Computed values

Within r²SCAN, with a core hole, tetragonal Bi2Pt2Ba (space group P4/nmm, No. 129) (element: Pt) is found to have an average Pt 4f7/2 binding energy (core-hole method) of 71.27 eV and a ΔEB of Pt 4f7/2 (max − min over sites) of 0.37 eV.